First-principles data

HSE run on regular Si–Si bond with a single additional H atom, near the SiO2/Si-strained Si0.75Ge0.25(001) interface, 1.6 Å from interface 1 on the Si0.75Ge0.25 side (remark: one site in one model; its depth differs with its charge; not checked against measurements) finished: binding energy of H (positive for bound) referenced to the H interstitial 8.3 Å deep in Si0.75Ge0.25, EF at the conduction-band minimum of Si0.75Ge0.25 = 0.13 eV